First-principles data

Hf4InGa [P4/mcc], neutral Hf vacancy, 24-atom cell, from the pure elements by PBEsol => formation energy 2.7 eV
ordered Sr0.5Ca1.5Ge [Pmc21], (110)-oriented surface, 8.5 Å thick film by PBEsol => surface energy 0.8 J/m2
vacancy-ordered double perovskite Cs2TeBr6, neutral Br monovacancy (V_Br), supercell of 36 atoms by LDA => net spin moment of the cell 1 μB, largest spin moment on one atom 0.484 μB
BaSrRhO3 [C2/m], (100)-oriented surface, 13.0 Å thick film by r2SCAN+D3(BJ) => work function 2.2 eV
K5CoSeO2 [P4/mmm], Sb substituting for Se, 1 in 4 by PBEsol => substitution energy 2.1 eV
PdNi2Al3 [P4/mmm], (101)-oriented surface, 8.3 Å thick film by r²SCAN => mean distance to the nearest neighbour 2.448 Å, distance between the film's outermost nuclei 7.200 Å, shortest distance between two atoms 2.350 Å
WPt5 [R32], neutral Pt on the W site (Pt_W), 24-site supercell, μ_Pt at the Pt-rich limit by r²SCAN => formation energy -0.1 eV
TaWCo4 [P63mc] by PBEsol => elastic constant C33 518.5 GPa, elastic constant C44 100.8 GPa, Poisson's ratio (Hill average) 0.304, longitudinal speed of sound in a polycrystal 5.840 km/s, transverse speed of sound in a polycrystal 3.100 km/s, elastic Debye temperature 451.7 K